Calculated properties

At the PBEsol on r²SCAN+rVV10 geometries level, B1 MgO with 2 substitutional Cd on the Mg sublattice per 16-formula-unit supercell (one quasi-random cell, stress-free, space group Fmmm, pseudocubic axes a ≤ b ≤ c) (remark: not checked against measurements) shows a mean Z*aa(Cd) of 2.15 e, a mean Born effective charge Z*bb of Cd of 2.15 e, a ⟨Z*cc⟩ of Cd of 2.12 e, a mean Z*aa(Mg) of 2.02 e, a mean Born effective charge Z*bb of Mg of 2.02 e and a ⟨Z*cc⟩ of Mg of 2.02 e.